Calculated properties

We ran HSE06 on PtRu2W (space group Amm2, no. 38) (-3% isotropic strain within the (001) plane) and found that its theoretical bandgap is 0.00 eV.

When Co2Pd3Fe (space group Pmm2) (-1.5% uniaxial strain along [001], other dimensions held) is calculated with PBEsol, the theoretical bandgap is 0.00 eV.

When NbYCN (space group P-6m2, no. 187) is calculated with vdW-DF3-opt2, the theoretical bandgap is 0.00 eV.

When PtPdMnO6 (space group P-31c, no. 163) (ferromagnetically ordered) is calculated with SCAN+rVV10, the theoretical bandgap is 1.43 eV.